Simulation summary

| Crystal | Symmetry | Theory | ΔE_hull [meV atom⁻¹] | Cohesive energy (E_coh) [eV per atom] | Mass per unit volume [g cm⁻³] | SOC-corrected formation energy [eV per atom] |
|---|---|---|---|---|---|---|
| Ag3TaBr2Cl6 | C2/m | r²SCAN+rVV10 | 36 | 3.44 | 4.77 | -1.045 |